monoclinic Sr2NiI6 (No. 12) by HSE06 (remark: doubtful: it includes the strain energy of another functional's geometry) => ΔH_f -1.47 eV per atom
rhombohedral Al7As2Sb5 (No. 160) by rVV10 (remark: doubtful: it includes the strain energy of another functional's geometry) => ΔH_f -0.22 eV per atom
trigonal In2GaPSb2 (No. 156) by PBEsol => ΔH_f -0.10 eV per atom
orthorhombic Li4CuNBr2 (No. 71) by SCAN+rVV10 => ΔH_f -1.15 eV per atom
trigonal CsLiGeF6 (No. 149) by r2SCAN+rVV10 => ΔH_f -3.00 eV per atom
Pb3Ga3Ge2SbO14 (P321) by HSE06 => ΔH_f -1.64 eV per atom
hexagonal MoGaB4 (No. 191) by OFR2 (remark: doubtful: it relaxed to a cell whose proportions differ from the given one's by over 8%) => ΔH_f 0.03 eV per atom
rhombohedral In4N3Sb (No. 160) by SCAN (remark: doubtful: it includes the strain energy of another functional's geometry) => ΔH_f 0.05 eV per atom